Task: estimate the vdW-DF result for CdZn2S2Se (P3m1) (remark: doubtful: it includes the strain energy of another functional's geometry).
Answer: E_f -0.7 eV per atom

Q: What does PBEsol give for trigonal ordered Mg₀.₅Zn₀.₅O (P3m1)?
A: The E_f is -2.1 eV per atom.

Task: estimate the PBE result for HfGeSi4N8 (I-4) (remark: doubtful: it includes the strain energy of another functional's geometry).
Answer: E_f -0.8 eV per atom

Task: estimate the vdW-DF-cx result for monoclinic WMo₃SeTe₇ (Pm) (remark: doubtful: it includes the strain energy of another functional's geometry).
Answer: E_f -0.2 eV per atom